Simulation summary

ZnCdAs2O7 (Cc) | r²SCAN (remark: doubtful: the cell and its end members may not have kept one structure) | energy of mixing ΔE_mix (reference states: Zn2As2O7 and Cd2As2O7, both in space group C2/c): 9.701 meV atom⁻¹